First-principles data

Ba<sub>3</sub>ZrTi<sub>2</sub>O<sub>9</sub> (P-3m1) by r2SCAN meta-GGA => elastic stiffness c33 325.0 GPa, elastic stiffness c44 108.5 GPa